At the DFT-r2SCAN level, a Zn atom (neighbours O at 1.85, 1.86 and 1.90 Å; nearest metal Ga at 3.10 Å; 2.3 Å from the defect) at an O vacancy (charge +2; the missing O was bonded to 2 Ga and 1 Zn; nearest metals Zn at 2.3 Å, Ga at 2.5 Å, Ga at 2.7 Å, In at 3.3 Å and Ga at 3.8 Å) in amorphous InGaZnO4 of low density (5.24 g/cm³) (remark: not checked against measurements; a learned potential made the glass; includes a lasting rearrangement of the glass; without the cell's charged background, about 0.2 eV higher per unit of positive charge; with the core hole its sign may differ) shows an initial-state Zn 1s core-level shift (CLS) from the mean Zn binding energy in the defect-free film of 0.61 eV and an initial-state Zn 1s core-level binding energy shift relative to the same atom in the defect-free structure of 0.79 eV.